Calculated properties

- tetragonal ordered Mg0.25Zn0.75O (I-42m, tetragonal), under biaxial strain of +1.2% in the (001) plane: rigid-ion Morse (force field) energy relative to the unstrained structure 0.722 meV atom⁻¹, average in-plane stress (tensile positive) 0.791 GPa
- monoclinic Tl4Ga4SSe7 (Pm, monoclinic), under biaxial strain of +3% in the (001) plane: rev-vdW-DF2 energy relative to the unstrained structure 9.947 meV atom⁻¹, average in-plane stress (tensile positive) 1.868 GPa
- tetragonal Co3Pt2Ni3 (P-4m2, tetragonal), (001) in-plane biaxial strain of +2%, no out-of-plane cell relaxation: DFT-PBEsol (remark: doubtful) energy relative to the unstrained structure 13.82 meV atom⁻¹
- zinc-blende InP (F-43m), +2.4% biaxial strain in the (110) plane: DFT (LDA) energy relative to the unstrained structure 11.92 meV atom⁻¹, average in-plane stress (tensile positive) 3.163 GPa
- tetragonal La2O2Te (I4/mmm, tetragonal), under biaxial strain of -2% in the (001) plane: PET-OMat-S (machine-learned potential) energy relative to the unstrained structure 8.661 meV atom⁻¹, average in-plane stress (tensile positive) -3.176 GPa
- Sr2HfNbO6 (P4/mmm), +2.25% uniaxial strain along [110]: PET-OMAD-S (machine-learned potential) energy relative to the unstrained structure 6.190 meV atom⁻¹, applied uniaxial stress (σ > 0 for tension) 6.403 GPa
- tetragonal ordered In0.5Al0.5P (P-4m2, tetragonal), ε = -3% along [001], all other strain components zero: GFN1-xTB (tight binding) energy relative to the unstrained structure 6.160 meV atom⁻¹, applied uniaxial stress (σ > 0 for tension) -2.792 GPa
- IrNi3Ge2Si2 (Pm), +3% biaxial strain in the (001) plane, other dimensions held: PET-OMat-S (machine-learned potential) energy relative to the unstrained structure 25.29 meV atom⁻¹, average in-plane stress (tensile positive) 9.236 GPa
- 2H-WSe2 (P6_3/mmc, hexagonal), under biaxial strain of -0.75% in the (0001) plane: GFN1-xTB (tight binding) energy relative to the unstrained structure 1.352 meV atom⁻¹, average in-plane stress (tensile positive) -1.525 GPa
- tetragonal ordered HgCl0.5I0.5 (I4mm, tetragonal), ε = +3% along [110], all other strain components zero: rev-vdW-DF2 energy relative to the unstrained structure 2.253 meV atom⁻¹, applied uniaxial stress (σ > 0 for tension) 0.787 GPa
- monoclinic TaNbO5 (Pm, monoclinic), +1% strain applied along the [100] axis: DFT-PBEsol energy relative to the unstrained structure 0.927 meV atom⁻¹, applied uniaxial stress (σ > 0 for tension) 2.339 GPa
- trigonal ordered Sn0.25Si0.75C (P3m1, trigonal), under biaxial strain of +2.25% in the (0001) plane: GFN1-xTB (tight binding) energy relative to the unstrained structure 17.42 meV atom⁻¹, average in-plane stress (tensile positive) 10.13 GPa